We ran SevenNet-l3i5 (machine-learned potential) on CaSnZr2S6 (P4/mmm) (remark: without LO-TO splitting) and found that its highest-frequency Γ mode without LO–TO splitting is 432 cm^-1.